Computed values

compound & symmetry & theory & formation energy per atom [eV/atom] \\
\hline
Hf3Ir2In3 & P-62m, No. 189 & r²SCAN & -0.69 \\
Mn2Pd2Pt & Immm, No. 71 & r²SCAN & -0.54 \\
Ce3PdPt2TlPb2 & Amm2, No. 38 & r²SCAN & -0.89 \\
GdTa3O9 & P-1, No. 2 & r²SCAN & -3.27 \\
Ti6Pb2O & P-3m1, No. 164 & r²SCAN & -0.76 \\
YPt8Sb2 & C2/m, No. 12 & r²SCAN & -0.51 \\
C15H15N3OS & P-1, No. 2 & r²SCAN+rVV10 & -0.07 \\
Ir2PdZn8 & Cmmm & r²SCAN & -0.23 \\
TaSeCl & P21/m & r²SCAN+rVV10 & -1.20 \\
La2IrPt & P-3m1, No. 164 & r²SCAN & -1.04 \\
FeInNpO6 & P42nm & r²SCAN+U & -2.37 \\
KAuI3 & P21/c & r²SCAN+rVV10 & -0.73 \\
Ba2La2Cu2Fe2O11 & P4mm, No. 99 & r²SCAN+U & -2.27 \\
CsZnScTe3 & Cmcm, No. 63 & r²SCAN+rVV10 & -1.20 \\
V3AuN & Cmmm, No. 65 & r²SCAN & -0.70 \\
SrZnSnSe4 & Ama2 & r²SCAN+rVV10 & -1.10 \\